DFT results

Zn$_{2}$SnSiO$_{6}$ in P2$_{1}$/c, no. 14
functional: GGA-PBEsol
a: 5.057 Å
cell parameter along the b axis: 5.129 Å
cell length c: 8.957 Å